Computed values

Calculations on a neutral S self-interstitial in monoclinic ordered CdS0.25Se0.75 [Pm] (32-atom simulation cell, with respect to the elemental phases) with LDA (remark: doubtful: it includes the strain energy of another functional's geometry) yield an energy of formation of 1.03 eV. With BEEF-vdW, we obtain for a neutral Hf vacancy (site 3 of 3) in Hf3Ti2C2N3 [Imm2] (50-atom cell, from the pure elements) (remark: doubtful: it includes the strain energy of another functional's geometry) an energy of formation of 3.99 eV. Calculations on a neutral Sb-site vacancy in monoclinic ordered Ga0.75Al0.25P0.5Sb0.5 [C2] (32-atom simulation cell, with respect to the elemental phases) with LDA (remark: doubtful: it includes the strain energy of another functional's geometry) yield an energy of formation of 3.14 eV. With mBEEF, we obtain for a neutral Br-site vacancy in double perovskite Cs2NaInBr6 (30-atom simulation cell, with respect to the elemental phases) (remark: doubtful: it includes the strain energy of another functional's geometry) an energy of formation of 2.60 eV. Calculations on a neutral Ga-on-Zr antisite (site 1 of 2) in hexagonal Zr4GaSnN2 [P-6m2] (32-atom simulation cell, with respect to the elemental phases) with r²SCAN (remark: doubtful) yield an energy of formation of 3.72 eV. Calculations on a neutral In-site vacancy (4-fold site) in tetragonal Ba2AgIn3Sn4 [P-4m2] (30-atom simulation cell, with respect to the elemental phases) with r²SCAN yield an energy of formation of 0.07 eV. Calculations on a neutral Pd self-interstitial in monoclinic PtPd3Te8 [C2/m] (36-atom simulation cell, with respect to the elemental phases) with HSE06 (remark: doubtful: it includes the strain energy of another functional's geometry) yield an energy of formation of -0.37 eV. Calculations on a neutral Al-on-P antisite (next to 4 Al) in In2Al3P2As3 [Cm] (30-atom cell, from the pure elements) with r²SCAN+D3(BJ) (remark: doubtful: it includes the strain energy of another functional's geometry) yield an energy of formation of 4.13 eV. Calculations on a neutral Zr-site vacancy (site 4 of 4) in trigonal Zr8Ga4CN3 [P-3m1] (48-atom simulation cell, with respect to the elemental phases) with PET-OMat-S (machine-learned potential) yield an energy of formation of 3.03 eV. Calculations on a neutral Ni-on-Pt antisite (4-fold site) in La2Pt3NiGa4 [P-4m2] (30-atom cell, from the pure elements) with WC (remark: doubtful: it includes the strain energy of another functional's geometry) yield an energy of formation of 1.04 eV. Calculations on a neutral Cl vacancy (site 2 of 2) in CaInCl3 [Cmcm] (30-atom cell, from the pure elements) with r²SCAN (remark: doubtful: it includes the strain energy of another functional's geometry) yield an energy of formation of 4.26 eV. With r²SCAN+D3(BJ), we obtain for a neutral S-site vacancy (site 2 of 8) in trigonal VW2TaS8 [P3m1] (36-atom simulation cell, with respect to the elemental phases) (remark: doubtful) an energy of formation of 1.65 eV. With r²SCAN, we obtain for a neutral S vacancy in In2TeS4 [I4/m] (28-atom cell, from the pure elements) an energy of formation of 1.57 eV. With WC, we obtain for a neutral Si-on-Rh antisite in rhombohedral Zr2Rh3Si [R-3m] (24-atom simulation cell, with respect to the elemental phases) (remark: doubtful: it includes the strain energy of another functional's geometry) an energy of formation of 0.42 eV. Calculations on a neutral Ge-on-Ni antisite in orthorhombic Hf2TiNi4Ge4 [Immm] (33-atom simulation cell, with respect to the elemental phases) with HSE06 (remark: doubtful: it includes the strain energy of another functional's geometry) yield an energy of formation of 2.29 eV. With r²SCAN, we obtain for a neutral Mo-site vacancy (site 2 of 2) in hexagonal Mo2Ir3Rh3 [P-6m2] (24-atom simulation cell, with respect to the elemental phases) an energy of formation of 2.50 eV.